Simulation summary

| formula | space group | system | theory | remark | result |
|---|---|---|---|---|---|
| L12 Ni₃Mn | - | - | DFT-HSE06 | - | lowest optical phonon at the zone centre (negative if imaginary) 207.1 cm⁻¹ |
| MnLaSbO₆ | No. 149 | - | DFT-r2SCAN | doubtful: two programs disagree under PBEsol | hole mass (harmonic mean over directions) 2.809 m_e |
| Zn₄OTeS₂ | No. 111 | - | DD-PBE0 | - | theoretical band gap 0.94 eV |
| LaIn₂BiTe₄ (lanthanum indium bismuth telluride) | No. 10 | - | DFT-PBEsol | - | volume 33.9 Å³ per atom |
| intermetallic HfAuNiZn | No. 216 | - | DFT-r2SCAN | - | volume 15.6 Å³ per atom |
| KAg2PO3S | Cm | - | DFT-PBEsol | - | energy of formation -1.27 eV per atom |
| BiY₃S₄Se₂ | No. 6 | - | DFT (LDA) | doubtful: it includes the strain energy of another functional's geometry | energy of mixing from Bi2S2Se and Y2S2Se in the R-3m structure 5.533 meV/atom |
| Y₃GeTe₂ | No. 164 | - | HISS+SOC | - | theoretical band gap 0.00 eV |
| L12 Ni₃Pt | No. 221 | -1% equibiaxial strain in (110) | DFT-HSE06 | doubtful: the cell isn't fully relaxed | density of states within about 0.2 eV of the Fermi level 0.328 states/eV per atom; spin polarisation near the Fermi level -60.04 %; largest spin moment on one atom 1.182 μB; energy relative to the unstrained cell -62.91 meV/atom; mean in-plane stress, positive in tension -0.667 GPa |
| intermetallic Pt₇Au | No. 225 | - | DFT-r2SCAN | - | resistivity at 300 K 12.4 μΩ cm |
| Cd2Mg3ZnS6 | P1 | - | DFT-HSE06 | - | energy of formation -1.21 eV per atom |
| Y₄Se₃SCl₄ | No. 42 | - | HSE06+D3(BJ) | without LO-TO splitting | top optical phonon 291 cm⁻¹ |
| Al₂SnSe (aluminum tin selenide) | No. 122 | +2% equibiaxial strain in (110) | TM | - | volume 27.0 Å³ per atom |
| LiSbTe₂ | No. 166 | - | DFT-PBEsol | - | mean electron mass 0.15 electron masses |
| Co₂As₂O₇ | No. 12 | at 15 gigapascals | mBEEF | doubtful: the cell isn't fully relaxed | net moment 0.55 μB per atom |
| AgAuCuNbTe4 | P222 | - | DFT-r2SCAN | - | lowest optical phonon at the zone centre (negative if imaginary) 40.03 cm⁻¹ |